First-principles data

According to r2SCAN, the (101) surface of Sn$_{2}$GaPtBa [I4mm] has a surface energy of 0.80 J/m².
According to r2SCAN+rVV10, NiBSe3 [C2/m] has a shear modulus of 25 GPa and a Young's modulus of 64 GPa.